First-principles data

Task: estimate the r2SCAN+rVV10 result for WF6 adsorbed on GaAs(100)-(2×2), ending in As-S pairs (coverage 0.78 per nm², intact) (remark: the gap nearly closes, so it's sensitive to the cell and method).
Answer: shortest nonbonded F···As distance between adsorbate F and surface As 3.06 Å and largest Δr(W–F) upon adsorption 0.016 Å